Compound & Case & Method & Remark & Lattice thermal conductivity perpendicular to the c axis at 300 K [W m-1 K-1] & κ_L ∥ c at 300 K [W m-1 K-1] \\
\hline
4H-silicon carbide & Er substituting for C, 4H structure, erbium shifted off the quasicubic carbon site to an interstitial-like position next to the vacancy, 1×10²⁰ defects per cm³ in the +3 charge state, ignoring scattering by free carriers & r²SCAN + T-matrix and Boltzmann transport & this method missed its lab check on dopants that give free carriers; the defect's scattering is probably a little low & 93.1 & 92.7 \\